Calculations on the initial uptake of bis(cyclopentadienyl)dimethylhafnium after the inhibitor (dimethylamino)trimethylsilane (100 Pa; a layer with a one-molecule gap in each cell wherever it stays) on bare Cu(111) versus amorphous SiO2 with 4.1 OH per nm² (precursor at 10 Pa) with transition-state theory on r²SCAN+rVV10 (no better than guessing on published processes) (remark: this method missed its lab check on sticking probabilities; first steps on ideal surfaces, not a film's selectivity; one patch of a glass that a learned potential made; the limits are for a further step that takes 1 s or no time; the slab has a lower form; this approach missed its lab check on selectivity; uptake on Cu(111) may be too high; uptake on SiO2 is rough) yield a lower bound on log10(r_uptake on Cu(111) / r_uptake on SiO2) at 150 °C of 2.3, a lower bound on log10(r_uptake on Cu(111) / r_uptake on SiO2) at 250 °C of 0.7, an orders of magnitude by which uptake on Cu(111) is faster than on SiO2 at 150 °C, upper limit of 7.1 and an orders of magnitude by which uptake on Cu(111) is faster than on SiO2 at 250 °C, upper limit of 5.8.